Calculated properties

* Nb3Mo3AgAl in R3, neutral Nb-on-Mo antisite, 32-atom cell, from the pure elements: r²SCAN+SOC (remark: doubtful: it includes the strain energy of another functional's geometry) defect formation energy -0.04 eV
* VLuNO in P4/mmm, tetragonal, neutral O monovacancy, 32-atom host supercell, chemical potentials taken from the elemental phases: MS-PBEl (remark: doubtful: it includes the strain energy of another functional's geometry) defect formation energy 5.22 eV
* Fe3Ti2Sb2 in R3m, rhombohedral, Se on the Sb site (13-fold site), 1 out of 8: MGGAC (remark: doubtful: the moment doesn't fit the electron count, so bands are partly filled on this k-mesh) net spin moment of the cell 15.59 μB, largest spin moment on one atom 2.570 μB
* Mo2V in C2/m, monoclinic: HSE06 (remark: doubtful: it includes the strain energy of another functional's geometry) energy of formation -0.13 eV/atom